With DFT-LDA, we obtain for wurtzite AlN alloyed with Ca and Ta at 33.3% and 16.7% of the cation sites, respectively (stress-free, one quasi-random Al24Ca16Ta8N48 cell) (remark: the same calculation in r2SCAN+rVV10 missed its lab check) an optical permittivity perpendicular to c of 5.88 and an optical permittivity along c of 6.20.
Calculations on wurtzite AlN alloyed with Zn and Zr at 16.7% and 16.7% of the cation sites, respectively ((0001) film at 0% biaxial strain, one quasi-random Al32Zn8Zr8N48 cell) with r²SCAN (remark: the same calculation in r2SCAN+rVV10 missed its lab check) yield an optical permittivity perpendicular to c of 5.21 and an optical permittivity along c of 5.40.
Calculations on wz-Al0.67Sc0.33N with a cation-site La concentration of 8.33% ((0001) film at 0% biaxial strain, one quasi-random Al28Sc16La4N48 cell) with GGA-PBEsol (remark: the same calculation in r2SCAN+rVV10 missed its lab check) yield an optical permittivity perpendicular to c of 5.98 and an optical permittivity along c of 6.15.
Calculations on wz-AlN with a cation-site B concentration of 8.33% ((0001) film at -1% biaxial strain, one quasi-random Al44B4N48 cell) with DFT-LDA (remark: the same calculation in r2SCAN+rVV10 missed its lab check) yield an optical permittivity perpendicular to c of 4.50 and an optical permittivity along c of 4.74.
Calculations on wz-GaN with a cation-site In concentration of 8.33% ((0001) film at +3% biaxial strain, one quasi-random Ga44In4N48 cell) with r2SCAN+rVV10 (remark: this method missed its lab check) yield an optical permittivity perpendicular to c of 5.86 and an optical permittivity along c of 5.80.
With DFT-LDA, we obtain for wurtzite AlN with compensating vacancies on 2.08% of the cation sites and compensating vacancies on 2.08% of the N sites (stress-free, Al47N47 cell) (remark: the same calculation in r2SCAN+rVV10 missed its lab check) an optical permittivity perpendicular to c of 4.59 and an optical permittivity along c of 4.71.
Calculations on wurtzite GaN alloyed with Ca and Hf at 4.17% and 4.17% of the cation sites, respectively (stress-free, one quasi-random Ga44Ca2Hf2N48 cell) with r²SCAN (remark: the same calculation in r2SCAN+rVV10 missed its lab check) yield an optical permittivity perpendicular to c of 5.49 and an optical permittivity along c of 5.67.
With r2SCAN+rVV10, we obtain for wurtzite AlN alloyed with La at 16.7% of cation sites, where La-containing and La-free basal cation planes alternate (stress-free, Al40La8N48 cell) (remark: this method missed its lab check) an optical permittivity perpendicular to c of 5.26 and an optical permittivity along c of 5.12.
With GGA-PBEsol, we obtain for Sc-doped wurtzite GaN (25% of cations replaced), dopants in full columns along [0001] (stress-free, Ga36Sc12N48 cell) (remark: the same calculation in r2SCAN+rVV10 missed its lab check) an optical permittivity perpendicular to c of 6.17 and an optical permittivity along c of 6.28.
Calculations on wz-ZnO with a cation-site Ca concentration of 8.33% ((0001) film at -3% biaxial strain, one quasi-random Zn44Ca4O48 cell) with r2SCAN+rVV10 (remark: this method missed its lab check) yield an optical permittivity perpendicular to c of 4.18 and an optical permittivity along c of 4.37.
Calculations on wurtzite AlN with Ca on 16.7% of the cation sites and Ta on 8.33% of the cation sites (stress-free, one quasi-random Al36Ca8Ta4N48 cell) with GGA-PBEsol (remark: the same calculation in r2SCAN+rVV10 missed its lab check) yield an optical permittivity perpendicular to c of 5.26 and an optical permittivity along c of 5.47.
With r²SCAN, we obtain for wurtzite AlN with Dy on 4.17% of the cation sites (stress-free, one quasi-random Al46Dy2N48 cell) (remark: the same calculation in r2SCAN+rVV10 missed its lab check) an optical permittivity perpendicular to c of 4.33 and an optical permittivity along c of 4.50.